DFT results

Compound; Symmetry; System; lab value; Method; Remark; Result
HgZnO2; Cmmm, No. 65; uniaxial [100] strain of +2.4%; -; LDA; -; V/N 14.7 Å³/atom
BiMn5Co2O12; C2/m; -; -; PBE+U; -; magnetic moment 1.20 μB per atom
Y2Sc2AlInSb6; P2/m, No. 10; -; -; LAK; doubtful: it includes the strain energy of another functional's geometry; formation energy from the elements -0.52 eV atom⁻¹
stannite CuZn2GaSe4; I-42m, No. 121; -; -; GGA-PBE; -; theoretical minimum direct energy gap 0.423 eV
Zn2HfSnO6; R3, No. 146; biaxially strained by +1.2% in the (11-20) plane; -; GGA-PBEsol; -; "unit cell dimension a 5.306 angstrom; c-axis lattice parameter 14.36 angstrom; mass per unit volume 7.543 g cm⁻³; mean NN distance 2.003 angstrom; shortest O nearest-neighbour distance 1.978 angstrom; first-shell O bond distance (max.) 2.360 angstrom"
SnGe2Sb2Te6; R3m, No. 160; -; -; rev-vdW-DF2; doubtful: the average over energy may be far from the value at the Fermi level itself, and can even change the other way; DOS near E_F (about ±0.4 eV) 0.247 states/eV per atom
In2SbAs; Cm; Cm order; -; PBE+D4; -; V/N 31.9 Å³/atom
HfTiSi2; P21/m; -; -; LDA; -; "unit cell dimension a 5.067 angstrom; unit cell dimension b 3.660 angstrom; c-axis lattice parameter 6.631 angstrom; mass per unit volume 7.631 g cm⁻³; mean NN distance 2.501 angstrom; lattice angle β of the conventional cell 91.04 deg"
aluminum telluride; R3, No. 146; -; -; GGA-PBE; -; average electron effective mass 0.16 m_e
Ti2Cd; I4/mmm; at 1.5 GPa; -; GGA-PBEsol; -; Fermi-surface average of v_F 2.915 10⁵ m/s
β-tin telluride; -; -; formation enthalpy -61 kJ/mol (cubic); PET-MAD-S 1.6 (machine-learned potential); -; formation energy from the elements -0.28 eV atom⁻¹
Fe2RuPd; Pmmm, No. 47; same cell size and shape as Fe2CoPd; -; GGA-PBEsol; -; "mean NN distance 2.524 angstrom; mean distance between the ruthenium site and the 12 closest atoms 2.559 angstrom"
Cd2SeTe; R-3m, No. 166; -; -; PET-MAD-S 1.6 (machine-learned potential); -; formation energy from the elements -0.52 eV atom⁻¹
Mo6PtAl; Pm-3; +1.6% biaxial strain in the (110) plane; -; GGA-PBEsol; -; "mass per unit volume 10.77 g cm⁻³; mean NN distance 2.522 angstrom; shortest Al nearest-neighbour distance 2.733 angstrom; first-shell Al bond distance (max.) 2.790 angstrom; strain perpendicular to the (110) plane -1.320 %"
beta-germanium nitride; P63/m, No. 176; -; -; PBE0@PBE; -; theoretical band gap E_g 4.16 eV
Al2PBr; R3m, No. 160; -; -; PBE+D3(BJ); without LO-TO splitting; highest-frequency Γ mode without LO–TO splitting 482 cm⁻¹
Janus SnSSe; P3m1, No. 156; uniaxial [11-20] strain of +3.6%; -; r2SCAN+D3(BJ); -; ε_s 15.9
CdZnO2; P4/mmm; -; -; LDA; -; theoretical band gap E_g 0.00 eV
Zn6S5Te; Cm; +2% uniaxial strain along [100], other dimensions held; -; GGA-PBE; -; "hole conductivity effective mass (directional harmonic mean) 0.308 m_e; elastic strain energy 2.670 meV atom⁻¹; uniaxial normal stress (compression negative) 2.142 GPa"
SnGeO4; P2/c, No. 13; biaxially strained by +2% in the (001) plane; -; GGA-PBEsol; -; average electron effective mass 0.15 m_e
LaAlO3; Imma; -1% uniaxial strain along [001]; -; GGA-PBEsol; -; "elastic strain energy 1.190 meV atom⁻¹; uniaxial normal stress (compression negative) -3.308 GPa"
Ta3TiSi8; C222, No. 21; uniaxial [010] strain of -1.2%; -; GGA-PBEsol; -; V/N 14.1 Å³/atom
Hg2ZnS2Se; P3m1; -; -; GGA-PBE; doubtful; c-axis lattice parameter 10.35 angstrom
HfGe3Si2N8; Pm, No. 6; -; -; MACE-MPA-0 (machine-learned potential); without LO-TO splitting; highest-frequency Γ mode without LO–TO splitting 853 cm⁻¹